Within PET-OMAD-S (machine-learned potential), BrCaCl₂SbSr₂ (P4/mmm) (remark: doubtful: the cell and its end members may not have kept one structure) is found to have a Sr₂CaSbBr₃–Sr₂CaSbCl₃ mixing energy (P4/mmm endmembers as reference) of 0.926 meV per atom.